| compound | system | functional | remark | result |
|---|---|---|---|---|
| H-terminated Si(100)-(2×1), one H per dimer atom | etch step (*Si)2(*SiH)GeH + H(g) → (*Si)(*SiH)GeH2 + *Si• (H• breaking the Ge-Si back bond, from the Ge side; Ge in place of the reacting Si atom), 1.18 nm² cell | r²SCAN+rVV10 | - | change in zero-point energy from the separated reactants to the product 0.18 eV |
| otherwise adsorbate-free Si(001)-(2×1) | reaction Cl* + H* → HCl(g) (recombinative desorption) at neighbouring atoms of two dimers in one row (Si-Cl and C-H), 2.36 nm² cell | r²SCAN+rVV10 | a state with two lone dangling bonds may have a lower, spin-polarized form; other bonds change too; the surface rearranged as it relaxed | zero-point vibrational energy (ZPVE) correction to the reaction energy for forming the separated products -0.15 eV |
| vitreous Hf$_{2}$Si$_{2}$O$_{5}$N$_{2}$ | reaction Hf-N + HF → Hf-F + H-N of one molecule with one Hf-N bond, at one 2.22 Å bond picked as typical, with the attacked Hf bonded to 3 O and 4 N, and the leaving N to 4 Hf at angles of 94°, 112° and 113° to the bond | r²SCAN+rVV10 | a learned potential made the glass; other bonds change too; the molecule splits at another bond first; the attacked bond doesn't fully break | zero-point energy correction to the reaction energy (relative to the free gas and the empty glass) 0.08 eV |
| vitreous Si$_{2}$N$_{2}$O | reaction Si-O + NH3 → Si-NH2 + H-O of one molecule with one Si-O bond, at one 1.61 Å bond picked as typical, with the attacked Si bonded to 3 O and 1 N, and the leaving O to 2 Si at an angle of 122° to the bond | r²SCAN+rVV10 | a learned potential made the glass; other bonds change too; the attacked bond doesn't fully break | zero-point energy correction to the reaction energy (relative to the free gas and the empty glass) 0.12 eV |
| otherwise H-passivated Si(001)-2×1 surface | reaction Cl* + H* → HCl(g) (recombinative desorption) at facing atoms of two dimer rows (Ge-Cl and Ge-H), 2.36 nm² cell | r²SCAN+rVV10 | a state with two lone dangling bonds may have a lower, spin-polarized form | zero-point vibrational energy (ZPVE) correction to the reaction energy for forming the separated products -0.06 eV |
| vitreous Si$_{3}$N$_{4}$ | reaction Si-N + HF → Si-F + H-N of one molecule with one Si-N bond, at one 1.75 Å bond picked as typical, with the attacked Si bonded to 4 N, and the leaving N to 3 Si at angles of 113° and 123° to the bond | r²SCAN+rVV10 | a learned potential made the glass; other bonds change too; the molecule splits at another bond first; the attacked bond doesn't fully break | zero-point energy correction to the reaction energy (relative to the free gas and the empty glass) 0.13 eV |
| amorphous Al2SiO5 | reaction Si-O + HF → Si-F + H-O of one molecule with one Si-O bond, at one 1.64 Å bond picked as typical, with the attacked Si bonded to 4 O, and the leaving O to 1 Si and 1 Al at an angle of 129° to the bond | r²SCAN+rVV10 | a learned potential made the glass; the molecule splits at another bond first | zero-point energy correction to the reaction energy (relative to the free gas and the empty glass) 0.14 eV |
| amorphous hydrogenated silicon carbonitride (a-SiCN:H) containing 39 at.% hydrogen (Si$_{36}$N$_{22}$C$_{28}$H$_{54}$ model) | reaction Si-H + H2 → Si-H + H2 of one molecule with one Si-H bond, at one 1.5 Å bond picked as typical, with the attacked Si bonded to 1 H, 1 N and 2 C, and the leaving H to 1 Si | r²SCAN+rVV10 | the glass is a bond-switching model; an exchange, so it measures only a rearrangement of the glass | ZPE-corrected minus uncorrected reaction energy (relative to the free gas and the empty glass, by-product released to the gas phase) 0.00 eV |